Simulation summary

DFT (PBE) gives ordered ZnSe$_{0.4}$Te$_{0.6}$ (I$\bar{4}$m2) a mean electron effective mass of 0.08 electron masses.
DFT (PBE) predicts that NbAs (I4$_1$md) (under uniaxial strain of -1.5% in the [100] direction) has a lowest optical phonon at the zone centre (negative if imaginary) of 142.9 cm⁻¹.
revPBE predicts that TiMoN$_2$ (P$\bar{3}$m1) has a lowest optical phonon at the zone centre (negative if imaginary) of 218.1 cm⁻¹.
PBE+U gives EuCu$_9$Si$_4$ (I4/mcm) a net magnetic moment of 0.50 μB per atom.
DFT (PBEsol) predicts that In3BN4 (Pm) has a lowest optical phonon at the zone centre (negative if imaginary) of -477.8 cm⁻¹.
PET-OMAD-S (machine-learned potential) gives CaGa$_2$P$_2$ (P6$_3$/mmc) (at p = 3 GPa) a volume of 19.7 Å³ per atom.
SevenNet-0 (machine-learned potential) gives Lu2GaAlO6 (Cm) a bulk modulus of 120 GPa.
In the lab, Rh (Fm-3m) shows a shear modulus of 149 GPa. In the lab, Rh (fcc, Fm-3m) shows a Young's modulus of 379.06 GPa. GFN1-xTB (tight binding) predicts that hcp Rh has a shear modulus (Hill average) of 39.17 GPa, a Young's modulus (Hill average) of 110.0 GPa, an elastic constant C11 of 297.1 GPa, an elastic constant C12 of 118.5 GPa, an elastic constant C13 of 163.3 GPa and an elastic constant C33 of 239.3 GPa.
DFT (PBEsol) predicts that NbTiMoN$_3$ (Amm2) (biaxial ε$_∥$ = +1.6%, (001) plane) has a density of states within about 0.2 eV of the Fermi level of 0.112 states/eV per atom, an energy relative to the unstrained cell of 11.68 meV/atom and a mean in-plane stress, positive in tension of 11.91 GPa.
rSCAN gives Hf4Zr2CN5 (Cm) a density of states within about 0.4 eV of the Fermi level of 0.266 states/eV per atom.
DFT (PBEsol) gives Zr$_2$CoCu (Pm) a formation energy of -0.26 eV per atom.
HSEsol gives TaVO5 (P21/m) (-3% uniaxial strain along [100]) a computed smallest direct gap of 3.122 eV.
SevenNet-l3i5 (machine-learned potential) gives FeCoNi (P3m1) (under uniaxial strain of -3% in the [0001] direction) a volume of 10.9 Å³ per atom.
DFT (PBEsol) predicts that Ga4P2AsSb (I-4) (+1.6% biaxial strain in the (110) plane) has a strain normal to the (110) plane of -0.828 %.
DFT (PBE) gives GaBAsSb (Pmm2) a bulk modulus of 73 GPa.
PET-MAD-S 1.6 (machine-learned potential) gives ordered InTe$_{0.5}$Se$_{0.5}$ (P4/mmm) a lowest optical phonon at the zone centre (negative if imaginary) of -70.38 cm⁻¹.